* hexagonal Cd1 Pb1 Yb1 in P-62m: r²SCAN ρ$_{calc}$ 10.08 g/cc, ΔE vs. competing phases -18 meV per atom, cohesive energy 2.44 eV/atom, density of states at the Fermi level 0.32 per eV per atom
* tetragonal Br2 P1 Sb1 Zn4 in I-4: r²SCAN ρ$_{calc}$ 4.59 g/cc, ΔE vs. competing phases 44 meV per atom, cohesive energy 2.27 eV/atom
* hexagonal NaI (sodium iodide) in P6$_{3}$/mmc: r²SCAN ρ$_{calc}$ 3.03 g/cc, cohesive energy 2.60 eV/atom [measured: NaI (Fm-3m): density 3.67 g/cm³ (undoped), cohesive energy 121 kcal/mol (heat of vaporization)]
* cubic ordered Zr$_{0.25}$Ti$_{0.75}$C in Pm-3m: r²SCAN ρ$_{calc}$ 5.36 g/cc, ΔE vs. competing phases 84 meV per atom, cohesive energy 7.18 eV/atom, density of states at the Fermi level 0.12 per eV per atom